First-principles data

Within r2SCAN, a Ga atom (bonded to 4 O; 3.15 Å from the defect) at interstitial H (charge -1; as a hydroxyl; nearest metals In at 2.4 Å, In at 2.7 Å, In at 2.7 Å, In at 2.8 Å and In at 3.0 Å) in In-Ga-O in the amorphous phase (In:Ga at. ratio 1:2) (remark: not checked against measurements; a learned potential made the glass; it may ionize in a larger cell; metals trap two of the electrons, and in HSE06 such forms are almost never as stable as charge +1; includes a lasting rearrangement of the glass; without the cell's charged background, about 0.2 eV higher per unit of positive charge; with the core hole its sign may differ) is found to have an initial-state Ga 1s core-level shift (CLS) from the mean Ga binding energy in the defect-free film of 0.11 eV and an initial-state ΔBE(Ga 1s) vs. the same atom without the defect of -0.05 eV.